Formula	Space group	Case	Functional	Result
WPd2Se6	C2/m	-	r2SCAN+rVV10	density of electronic states g(E) within roughly 0.2 eV on either side of the Fermi level 0.620 states/eV per atom
RuAu2O5	I4mm	on the lattice of RuCu2O5	r2SCAN+D3(BJ)	density of electronic states g(E) within roughly 0.2 eV on either side of the Fermi level 0.434 states/eV per atom
Pt6SiSb	P4/mmm	-	PBEsol	density of electronic states g(E) within roughly 0.2 eV on either side of the Fermi level 0.650 states/eV per atom
Ni3Se2	Cmcm	on the lattice of Ni3S2	SOGGA	density of electronic states g(E) within roughly 0.2 eV on either side of the Fermi level 0.626 states/eV per atom
TaMoIrRh	Pmmm	-	PBEsol	density of electronic states g(E) within roughly 0.2 eV on either side of the Fermi level 0.775 states/eV per atom; Voigt–Reuss–Hill shear modulus 138.5 GPa; E_Hill 359.7 GPa; Voigt-Reuss-Hill Poisson ratio ν_VRH 0.299; polycrystalline longitudinal sound velocity 5.507 km s⁻¹; speed of sound (shear waves, polycrystal) 2.950 km s⁻¹
Sn3Se4Te2	P3m1	on the lattice of Mo3Se4Te2	HSE06+D3(BJ)	density of electronic states g(E) within roughly 0.2 eV on either side of the Fermi level 0.404 states/eV per atom
PtAuPb2	Pmma	-	LDA	density of electronic states g(E) within roughly 0.2 eV on either side of the Fermi level 0.455 states/eV per atom
Ag2IrBr6	R-3	-	r2SCAN+D3(BJ)	density of electronic states g(E) within roughly 0.2 eV on either side of the Fermi level 0.991 states/eV per atom; Voigt–Reuss–Hill shear modulus 8.39 GPa; E_Hill 22.48 GPa; elastic tensor component C11 49.78 GPa; elastic tensor component C12 30.85 GPa; elastic tensor component C13 12.03 GPa
In2SnO	P63/mmc	-	WC	density of electronic states g(E) within roughly 0.2 eV on either side of the Fermi level 0.350 states/eV per atom
Y2Cu2Se	P-6m2	-	MS2	density of electronic states g(E) within roughly 0.2 eV on either side of the Fermi level 0.558 states/eV per atom
ScHfAu4Si2	Amm2	-	optB88-vdW	density of electronic states g(E) within roughly 0.2 eV on either side of the Fermi level 0.308 states/eV per atom
Ti2GaN MAX phase	-	+1.6% uniaxial strain along [1-100]	HISS+SOC	density of electronic states g(E) within roughly 0.2 eV on either side of the Fermi level 0.328 states/eV per atom